Crystal; Case; Theory; Remark; Result
2H-MoSe₂ (P63/mmc) substitutionally doped with nitrogen to 6.7×10²⁰ cm⁻³ (2.08% of the selenium sites); bulk layered crystal, periodic array of neutral dopants, at the undoped r2SCAN+rVV10 lattice, no spin-orbit coupling; LAK on r2SCAN+rVV10 geometries; "not checked against measurements; its carriers are neither clearly free nor bound; the valence band edge is ill-defined"; "energy of the lowest minority-spin VBM-derived level relative to the undoped VBM -0.389 eV; minority-spin spectral weight carried by the lowest level arising from the splitting of the valence band maximum (VBM) 32 %; doping-induced shift of the second-lowest level of the split valence band edge (minority spin) 0.278 eV; spectral weight of the second-lowest minority-spin level derived from the valence-band edge 63 %"
InGaZnO4 (R3m) with Nb on 25% of the Zn sites (3.1×10²¹ cm⁻³); crystal with Ga and Zn in separate layers, periodic array of neutral dopants, at the undoped r2SCAN lattice, no spin-orbit coupling; LAK on r2SCAN geometries; "not checked against measurements; the valence band edge is ill-defined"; "energy of the lowest majority-spin VBM-derived level relative to the undoped VBM -2.236 eV; majority-spin spectral weight of the lowest VBM sublevel 8 %; doping-induced energy shift of the second-lowest VBM sublevel, majority spin -1.113 eV; spectral weight of the second-lowest majority-spin level derived from the valence-band edge 15 %; shift on doping of the third-lowest level into which the valence band edge splits (majority spin) -0.952 eV; spectral weight of the third-lowest level into which the valence band edge splits (majority spin) 12 %"
InAs (space group F-43m) doped with 6.6×10²⁰ cm⁻³ Si occupying 3.7% of the As sublattice; periodic array of neutral dopants, at the undoped r2SCAN+rVV10 lattice, no spin-orbit coupling; LAK on r2SCAN geometries; not checked against measurements; "ΔE on doping of the lowest split VBM level -0.467 eV; share of the valence-band-edge spectral weight in the lowest split level 7 %; Ev(doped) − Ev(undoped) for the second-lowest sublevel of the split edge 0.122 eV; weight of the second-lowest split VBM level in the spectral function 92 %"
P63mc phase of GaN incorporating 2.7×10²¹ Si atoms per cm³ in place of 6.25% of its Ga atoms; periodic array of neutral dopants, at the undoped r2SCAN lattice, no spin-orbit coupling; TASK on r2SCAN geometries; not checked against measurements; "ΔE on doping of the lowest split VBM level -0.763 eV; share of the valence-band-edge spectral weight in the lowest split level 7 %; Ev(doped) − Ev(undoped) for the second-lowest sublevel of the split edge -0.079 eV; weight of the second-lowest split VBM level in the spectral function 83 %"
4H-SiC (P63mc) with B on 0.781% of the C sites (3.8×10²⁰ cm⁻³); periodic array of neutral dopants, site beside 4 Si (quasi-cubic), at the undoped r2SCAN lattice, site symmetry 3m, no spin-orbit coupling; TASK on r2SCAN geometries; "not checked against measurements; another form is close in energy, and other methods may prefer it; its carriers are neither clearly free nor bound; the valence band edge is ill-defined"; "energy of the lowest majority-spin VBM-derived level relative to the undoped VBM -0.097 eV; majority-spin spectral weight of the lowest VBM sublevel 41 %; doping-induced energy shift of the second-lowest VBM sublevel, majority spin 0.156 eV; spectral weight of the second-lowest majority-spin level derived from the valence-band edge 54 %"
2H-MoS2 (P63/mmc) with N on 6.25% of the S sites (2.3×10²¹ cm⁻³); bulk layered crystal, periodic array of neutral dopants, at the undoped r2SCAN+rVV10 lattice, no spin-orbit coupling; HSE06 on r2SCAN+rVV10 geometries; "not checked against measurements; its carriers are neither clearly free nor bound; the valence band edge is ill-defined"; "ΔE on doping of the lowest split VBM level -0.468 eV; share of the valence-band-edge spectral weight in the lowest split level 50 %; Ev(doped) − Ev(undoped) for the second-lowest sublevel of the split edge 1.109 eV; weight of the second-lowest split VBM level in the spectral function 41 %"
P63mc phase of ZnO incorporating 2.6×10²¹ Zr atoms per cm³ in place of 6.25% of its Zn atoms; periodic array of neutral dopants, at the undoped r2SCAN lattice, no spin-orbit coupling; LAK on r2SCAN geometries; not checked against measurements; "ΔE on doping of the lowest split VBM level -0.620 eV; share of the valence-band-edge spectral weight in the lowest split level 9 %; Ev(doped) − Ev(undoped) for the second-lowest sublevel of the split edge 0.046 eV; weight of the second-lowest split VBM level in the spectral function 66 %"
3C-SiC (F-43m) with In on 0.926% of the Si sites (4.5×10²⁰ cm⁻³); periodic array of neutral dopants, at the undoped r2SCAN lattice, no spin-orbit coupling; TASK on r2SCAN geometries; "not checked against measurements; its carriers are neither clearly free nor bound; the valence band edge is ill-defined"; "energy of the lowest minority-spin VBM-derived level relative to the undoped VBM -0.146 eV; minority-spin spectral weight carried by the lowest level arising from the splitting of the valence band maximum (VBM) 39 %; doping-induced shift of the second-lowest level of the split valence band edge (minority spin) 0.128 eV; spectral weight of the second-lowest minority-spin level derived from the valence-band edge 59 %"
heavily N-doped Si₃Ge (P-4m2) with 6.25% substitution on the Ge sublattice (7.5×10²⁰ cm⁻³); ordered alloy, periodic array of neutral dopants, at the undoped r2SCAN lattice, site symmetry m, no spin-orbit coupling; HSE06 on r2SCAN geometries; "not checked against measurements; another form is close in energy, and other methods may prefer it"; "energy of the lowest minority-spin VBM-derived level relative to the undoped VBM -0.147 eV; minority-spin spectral weight carried by the lowest level arising from the splitting of the valence band maximum (VBM) 8 %; doping-induced shift of the second-lowest level of the split valence band edge (minority spin) -0.091 eV; spectral weight of the second-lowest minority-spin level derived from the valence-band edge 45 %; shift on doping of the third-lowest level into which the valence band edge splits (minority spin) -0.009 eV; spectral weight of the third-lowest level into which the valence band edge splits (minority spin) 34 %"
In-substituted Si₃Ge (P-4m2, 4.17% of the Si sublattice, dopant concentration 1.5×10²¹ cm⁻³); ordered alloy, periodic array of neutral dopants, site beside 2 Si and 2 Ge, at the undoped r2SCAN lattice, site symmetry mm2, no spin-orbit coupling; LAK on r2SCAN geometries; "not checked against measurements; another form is close in energy, and other methods may prefer it"; "ΔE on doping of the lowest split VBM level -0.786 eV; share of the valence-band-edge spectral weight in the lowest split level 8 %; Ev(doped) − Ev(undoped) for the second-lowest sublevel of the split edge 0.279 eV; weight of the second-lowest split VBM level in the spectral function 42 %; shift on doping of the third-lowest level into which the valence band edge splits 0.356 eV; spectral weight of the third-lowest level into which the valence band edge splits 40 %"
3C-SiC (F-43m) at a substitutional Sn doping level of 7.6×10²⁰/cm³ (1.56% of C sites); periodic array of neutral dopants, at the undoped r2SCAN lattice, no spin-orbit coupling; HSE06 on r2SCAN geometries; not checked against measurements; "ΔE on doping of the lowest split VBM level -0.138 eV; share of the valence-band-edge spectral weight in the lowest split level 83 %; Ev(doped) − Ev(undoped) for the second-lowest sublevel of the split edge 1.083 eV; weight of the second-lowest split VBM level in the spectral function 13 %"
4H-SiC (space group P6₃mc) with 0.781% of the Si atoms replaced by Al (3.8×10²⁰ cm⁻³); periodic array of neutral dopants, site beside 4 C (hexagonal), at the undoped r2SCAN lattice, site symmetry 3m, no spin-orbit coupling; LAK on r2SCAN geometries; "not checked against measurements; another form is close in energy, and other methods may prefer it"; "ΔE on doping of the lowest split VBM level -0.157 eV; share of the valence-band-edge spectral weight in the lowest split level 16 %; Ev(doped) − Ev(undoped) for the second-lowest sublevel of the split edge 0.061 eV; weight of the second-lowest split VBM level in the spectral function 82 %"
In2O3 (Ia-3) with Ti on 6.25% of the In sites (1.9×10²¹ cm⁻³); periodic array of neutral dopants, site beside 6 O, at the undoped r2SCAN lattice, site symmetry 2, no spin-orbit coupling; HSE06 on r2SCAN geometries; "not checked against measurements; another form is close in energy, and other methods may prefer it"; "ΔE on doping of the lowest split VBM level -0.095 eV; share of the valence-band-edge spectral weight in the lowest split level 13 %; Ev(doped) − Ev(undoped) for the second-lowest sublevel of the split edge -0.050 eV; weight of the second-lowest split VBM level in the spectral function 69 %"
2H-MoSe2 (P63/mmc) with N on 1.56% of the Se sites (5.0×10²⁰ cm⁻³); bulk layered crystal, periodic array of neutral dopants, at the undoped r2SCAN+rVV10 lattice, no spin-orbit coupling; r2SCAN on r2SCAN+rVV10 geometries; "not checked against measurements; its carriers are neither clearly free nor bound; the valence band edge is ill-defined"; "energy of the lowest minority-spin VBM-derived level relative to the undoped VBM -0.358 eV; minority-spin spectral weight carried by the lowest level arising from the splitting of the valence band maximum (VBM) 31 %; doping-induced shift of the second-lowest level of the split valence band edge (minority spin) 0.231 eV; spectral weight of the second-lowest minority-spin level derived from the valence-band edge 66 %"
rhombohedral InGaZnO₄ (R3m) with Mg substituting for 25% of the Zn (3.1×10²¹ dopants per cm³); crystal with Ga and Zn in separate layers, periodic array of neutral dopants, at the undoped r2SCAN lattice, no spin-orbit coupling; HSE06 on r2SCAN geometries; not checked against measurements; "ΔE on doping of the lowest split VBM level -0.438 eV; share of the valence-band-edge spectral weight in the lowest split level 8 %; Ev(doped) − Ev(undoped) for the second-lowest sublevel of the split edge -0.154 eV; weight of the second-lowest split VBM level in the spectral function 78 %"
3C-SiC (F-43m) with N on 3.7% of the Si sites (1.8×10²¹ cm⁻³); periodic array of neutral dopants, at the undoped r2SCAN lattice, site symmetry 3m, no spin-orbit coupling; LAK on r2SCAN geometries; "not checked against measurements; the valence band edge is ill-defined"; "energy of the lowest minority-spin VBM-derived level relative to the undoped VBM -0.398 eV; minority-spin spectral weight carried by the lowest level arising from the splitting of the valence band maximum (VBM) 14 %; doping-induced shift of the second-lowest level of the split valence band edge (minority spin) -0.008 eV; spectral weight of the second-lowest minority-spin level derived from the valence-band edge 64 %; shift on doping of the third-lowest level into which the valence band edge splits (minority spin) 0.726 eV; spectral weight of the third-lowest level into which the valence band edge splits (minority spin) 17 %"
beta-Ga₂O₃ (C2/m) containing 1.6×10²¹ silicon atoms per cubic centimeter in place of 4.17% of its gallium atoms; periodic array of neutral dopants, site beside 4 O, at the undoped r2SCAN lattice, site symmetry m, no spin-orbit coupling; LAK on r2SCAN geometries; not checked against measurements; "ΔE on doping of the lowest split VBM level -0.228 eV; share of the valence-band-edge spectral weight in the lowest split level 8 %; Ev(doped) − Ev(undoped) for the second-lowest sublevel of the split edge -0.055 eV; weight of the second-lowest split VBM level in the spectral function 36 %; shift on doping of the third-lowest level into which the valence band edge splits -0.005 eV; spectral weight of the third-lowest level into which the valence band edge splits 49 %"
3C-SiC (F-43m) containing 1.5×10²¹ cm⁻³ of substitutional B_C (3.12% of the C sublattice); periodic array of neutral dopants, at the undoped r2SCAN lattice, no spin-orbit coupling; LAK on r2SCAN geometries; "not checked against measurements; its carriers are neither clearly free nor bound; the valence band edge is ill-defined"; "energy of the lowest minority-spin VBM-derived level relative to the undoped VBM -0.441 eV; minority-spin spectral weight carried by the lowest level arising from the splitting of the valence band maximum (VBM) 29 %; doping-induced shift of the second-lowest level of the split valence band edge (minority spin) 0.354 eV; spectral weight of the second-lowest minority-spin level derived from the valence-band edge 70 %"
SiGe (space group F-43m) doped with 3.7×10²⁰ cm⁻³ In occupying 1.56% of the Si sublattice; ordered alloy, periodic array of neutral dopants, at the undoped r2SCAN lattice, no spin-orbit coupling; LAK on r2SCAN geometries; not checked against measurements; "ΔE on doping of the lowest split VBM level -0.419 eV; share of the valence-band-edge spectral weight in the lowest split level 15 %; Ev(doped) − Ev(undoped) for the second-lowest sublevel of the split edge 0.132 eV; weight of the second-lowest split VBM level in the spectral function 83 %"
In₂O₃:Tl (Ia-3, 6.25% of In sites, [Tl] = 1.9×10²¹ cm⁻³); periodic array of neutral dopants, site beside 6 O, at the undoped r2SCAN lattice, site symmetry 2, no spin-orbit coupling; LAK on r2SCAN geometries; "not checked against measurements; another form is close in energy, and other methods may prefer it"; "ΔE on doping of the lowest split VBM level -0.005 eV; share of the valence-band-edge spectral weight in the lowest split level 75 %; Ev(doped) − Ev(undoped) for the second-lowest sublevel of the split edge 0.090 eV; weight of the second-lowest split VBM level in the spectral function 21 %"
ZnO (P63mc) with Se on 6.25% of the O sites (2.6×10²¹ cm⁻³); periodic array of neutral dopants, at the undoped r2SCAN lattice, no spin-orbit coupling; HSE06 on r2SCAN geometries; "not checked against measurements; the valence band edge is ill-defined"; "ΔE on doping of the lowest split VBM level -0.089 eV; share of the valence-band-edge spectral weight in the lowest split level 58 %; Ev(doped) − Ev(undoped) for the second-lowest sublevel of the split edge 0.965 eV; weight of the second-lowest split VBM level in the spectral function 23 %"
ZnO (P63mc) with Ge on 6.25% of the Zn sites (2.6×10²¹ cm⁻³); periodic array of neutral dopants, at the undoped r2SCAN lattice, no spin-orbit coupling; HSE06 on r2SCAN geometries; not checked against measurements; "ΔE on doping of the lowest split VBM level -0.490 eV; share of the valence-band-edge spectral weight in the lowest split level 9 %; Ev(doped) − Ev(undoped) for the second-lowest sublevel of the split edge 0.144 eV; weight of the second-lowest split VBM level in the spectral function 62 %"
P63mc phase of ZnO incorporating 1.2×10²¹ I atoms per cm³ in place of 2.78% of its O atoms; periodic array of neutral dopants, at the undoped r2SCAN lattice, no spin-orbit coupling; HSE06 on r2SCAN geometries; not checked against measurements; "ΔE on doping of the lowest split VBM level -0.215 eV; share of the valence-band-edge spectral weight in the lowest split level 8 %; Ev(doped) − Ev(undoped) for the second-lowest sublevel of the split edge 0.057 eV; weight of the second-lowest split VBM level in the spectral function 80 %"
3C-SiC (F-43m) at a substitutional Bi doping level of 7.6×10²⁰/cm³ (1.56% of C sites); periodic array of neutral dopants, at the undoped r2SCAN lattice, no spin-orbit coupling; LAK on r2SCAN geometries; "not checked against measurements; the valence band edge is ill-defined"; "ΔE on doping of the lowest split VBM level -0.156 eV; share of the valence-band-edge spectral weight in the lowest split level 72 %; Ev(doped) − Ev(undoped) for the second-lowest sublevel of the split edge 0.613 eV; weight of the second-lowest split VBM level in the spectral function 24 %"